In experiments on unstrained Mg1 O3 Si1 (enstatite, Pbca), the band gap is 8.8 eV (300 K, normal-incidence specular reflectance).
Q: What does PBE0@PBE give for Mg1 O3 Si1 (C2/m, no. 12) (under biaxial strain of -3% in the (100) plane)?
A: The calculated lowest direct band-gap energy E<sub>dir</sub> is 8.108 eV.

Task: estimate the RPBE result for Ge1 H2 Mo1 O6 (R-3, no. 148).
Answer: calculated lowest direct band-gap energy E<sub>dir</sub> 1.756 eV

Q: What does DFT-HSE06 give for Ge2 Sc2 Te5 (P-3m1, no. 164)?
A: The calculated lowest direct band-gap energy E<sub>dir</sub> is 1.065 eV.

Task: estimate the DFT (LDA) result for N8 Si3 Zr3 (R3, no. 146).
Answer: calculated lowest direct band-gap energy E<sub>dir</sub> 2.330 eV

When Si3N4 (γ, spinel, Fd-3m) is measured, the band gap is 5.05 eV.
Task: estimate the SCAN result for willemite-II Si<sub>3</sub>N<sub>4</sub>.
Answer: calculated lowest direct band-gap energy E<sub>dir</sub> 4.864 eV

Task: estimate the r2SCANh result for Ge9Si (I-4m2) (+1.5% shear strain between [100] and [001]) (remark: doubtful: the step to a band edge, which was taken from another method's bands, may not hold here).
Answer: calculated lowest direct band-gap energy E<sub>dir</sub> 0.968 eV

Q: What does DFT (LDA) give for rhombohedral MoS<sub>2</sub>?
A: The calculated lowest direct band-gap energy E<sub>dir</sub> is 1.846 eV.

Q: What does WC give for a sheet of Ge2SSe?
A: The calculated lowest direct band-gap energy E<sub>dir</sub> is 1.062 eV.